DFT results

DFT-PBEsol gives a Hg2ZnTe3(010) slab (No. 44) (13.3 Å thin film) (remark: doubtful: it includes the strain energy of another functional's geometry) a γ_surf of 0.27 J/m².